With PBEsol, we obtain for tetragonal ZrTi3Cu4 [P4mm] an electrical resistivity at 300 K of 20.4 μΩ·cm.
Calculations on orthorhombic ZrNb2Si6 [C222] with r2SCAN yield an electrical resistivity at 300 K of 16.8 μΩ·cm.
With r2SCAN, we obtain for tetragonal TaCuGe [P4/nmm] an electrical resistivity at 300 K of 34.6 μΩ·cm.
With PBEsol, we obtain for tetragonal Lu4CS3 [I4/mmm] an electrical resistivity at 300 K of 20.9 μΩ·cm.